{"formula": "CdZn3Te4", "sg": "R3m, rhombohedral", "case": "Ga_Cd center, 1 in every 4 substituted", "xc": "optB88-vdW", "remark": "doubtful: it includes the strain energy of another functional's geometry", "ΔE_sub [eV]": 0.67}
{"formula": "BaRuIn3", "sg": "R-3m, rhombohedral", "case": "Ir_Ru center, 1 in every 7 substituted", "xc": "r²SCAN", "ΔE_sub [eV]": -0.34}
{"formula": "Rb2CuAuCl2Br4", "sg": "I4/mmm, tetragonal", "case": "Te_Br center, 1 in every 12 substituted", "xc": "SOGGA", "remark": "doubtful: it includes the strain energy of another functional's geometry", "ΔE_sub [eV]": 2.03}
{"formula": "LaPdGa", "sg": "P-6m2, hexagonal", "case": "Al_Ga center, 1 in every 12 substituted", "xc": "r²SCAN", "ΔE_sub [eV]": 0.34}
{"formula": "Pt4Cu2Al9", "sg": "P-1, triclinic", "case": "Li_Cu center, 1 in every 4 substituted", "xc": "HSE06", "ΔE_sub [eV]": 0.57}
{"formula": "orthorhombic SrCuO2", "case": "Ca_Sr center, 1 in every 8 substituted", "xc": "r²SCAN", "ΔE_sub [eV]": -0.06}
{"formula": "SrCa2WN4", "sg": "Pmn21", "case": "Ag substituting for Sr, 1 in 4", "xc": "GGA-PBEsol", "ΔE_sub [eV]": 4.74}
{"formula": "HfZrSn2Se8", "sg": "P3m1, trigonal", "case": "P_Se center (site 7 of 8), 1 in every 32 substituted", "xc": "PET-OMat-S (machine-learned potential)", "remark": "doubtful: it includes the strain energy of another functional's geometry", "ΔE_sub [eV]": 2.00}
{"formula": "Au5Ag2Zn5", "sg": "C2/m, monoclinic", "case": "Co_Au center (next to 4 Ag, 2 Au and 6 Zn), 1 in every 15 substituted", "xc": "r²SCAN", "ΔE_sub [eV]": 0.88}
{"formula": "Sc5ZrAu4", "sg": "P4/mmm, tetragonal", "case": "Ag_Au center (site 2 of 2), 1 in every 16 substituted", "xc": "rev-vdW-DF2", "remark": "doubtful: it includes the strain energy of another functional's geometry", "ΔE_sub [eV]": 1.08}
{"formula": "TiPdGe", "sg": "P-62m, hexagonal", "case": "Cd_Ge center (next to 6 Pd and 3 Ti), 1 in every 9 substituted", "xc": "r²SCAN", "ΔE_sub [eV]": 1.80}
{"formula": "ilmenite-type ZnGeO3", "sg": "R-3", "case": "Au substituting for Ge, 1 in 8", "xc": "r2SCAN+rVV10", "ΔE_sub [eV]": 6.76}
{"formula": "TaSe3", "sg": "P2_1/m, monoclinic", "case": "Sr_Ta center (site 1 of 2), 1 in every 12 substituted", "xc": "LDA", "remark": "doubtful: it includes the strain energy of another functional's geometry", "ΔE_sub [eV]": 1.42}
{"formula": "delafossite LaCuO2", "sg": "R-3m", "case": "Pt substituting for Cu, 1 in 8", "xc": "optPBE-vdW", "ΔE_sub [eV]": 1.56}
{"formula": "CaTi3Bi4", "sg": "Fmmm, orthorhombic", "case": "vanadium dopant on a titanium site (site 2 of 2), 1 in every 12 substituted", "xc": "GGA-PBEsol", "ΔE_sub [eV]": 0.94}
{"formula": "FeSi-type RuSi", "sg": "P213", "case": "Cd substituting for Si, 1 in 16", "xc": "LDA", "remark": "doubtful: it includes the strain energy of another functional's geometry", "ΔE_sub [eV]": 3.15}
{"formula": "Ba3Ca", "sg": "C2/m", "case": "Sr substituting for Ca, 1 in 8", "xc": "MACE-MPA-0 (machine-learned potential)", "ΔE_sub [eV]": -0.05}
{"formula": "CoNiB", "sg": "Fdd2, orthorhombic", "case": "Al_Co center, 1 in every 8 substituted", "xc": "GGA-PBEsol", "ΔE_sub [eV]": 0.02}
{"formula": "SnGe2", "sg": "I4_1/amd, tetragonal", "case": "Al_Sn center, 1 in every 10 substituted", "xc": "r2SCAN+rVV10", "ΔE_sub [eV]": 0.00}
{"formula": "Sn3GeSi2N8", "sg": "R3m, rhombohedral", "case": "As_N center (next to 2 Si and 2 Sn), 1 in every 16 substituted", "xc": "HSE06", "ΔE_sub [eV]": 3.22}
{"formula": "TiMnRuAl", "sg": "F-43m, cubic", "case": "Zn_Mn center, 1 in every 8 substituted", "xc": "r²SCAN", "remark": "doubtful", "ΔE_sub [eV]": -0.11}
{"formula": "BaPt2Zn2", "sg": "I4/mmm", "case": "Sr substituting for Ba, 1 in 5", "xc": "HSE06", "ΔE_sub [eV]": -0.12}
{"formula": "4H-SnS2", "case": "Er substituting for Sn, 1 in 8", "xc": "rVV10", "ΔE_sub [eV]": -2.61}
{"formula": "HfS3", "sg": "P2_1/m, monoclinic", "case": "vanadium dopant on a hafnium site, 1 in every 8 substituted", "xc": "rVV10", "ΔE_sub [eV]": 2.54}